DFT results

With r2SCAN+rVV10, we obtain for a shorted capacitor of wurtzite Al0.67Sc0.33N (0001) on Pt(111) and under W-ended WN(0001) (8 cation planes thick, ordered alloy with zigzag chains of the rarer cation, fcc Pt and NiAs-type WN strained to fit the film, abrupt single-domain model, polarized away from the top interface, at the interface that the polarization points away from) (remark: not checked against measurements) an area-normalised count of contacts from film nitrogen to electrode tungsten of 25.3 per nm², a minimum d(N–W) across the interface (film N, electrode W) of 2.24 Å, an average length of interfacial contacts between N atoms of the film and W atoms of the electrode of 2.31 Å, an area-normalised count of contacts from film aluminum to electrode tungsten of 14.5 per nm², a minimum d(Al–W) across the interface (film Al, electrode W) of 2.63 Å and an average length of interfacial contacts between Al atoms of the film and W atoms of the electrode of 2.85 Å.